Computed values

L10 CdPd ((110) top surface, current in that plane and perpendicular to [001], single crystal with fully diffuse surfaces) was studied in r2SCAN + a Boltzmann size-effect model (remark: not checked against measurements; its bulk resistivity comes from a calculation that missed its lab check), where its square-wire resistivity at 295 K and 5 nm linewidth equals 36.5 uOhm cm, its square-wire resistivity at 295 K and 10 nm linewidth equals 20.3 uOhm cm and its square-wire resistivity at 295 K and 20 nm linewidth equals 12.2 uOhm cm.
RuCp2 adsorbed on Ru(0001) precovered with 7.5 NH per nm² (1.59 nm² cell) was studied in rev-vdW-DF2 (remark: this method missed its lab check on clean surfaces; it binds differently on the clean surface), where its shift in adsorption energy vs. the clean surface (positive if weaker) equals 0.35 eV.